Calculated properties

When AlGaInSb3 in Pmm2, No. 25 is calculated with PET-OMat-S (machine-learned potential), the lowest q = 0 optical phonon frequency ν_opt (minus sign if imaginary) is 34.64 cm^-1, the κ_l,avg (300 K) is 10.66 W/m-K and the mean κ_lat of the monoisotopic crystal at T = 300 K is 10.73 W/m-K.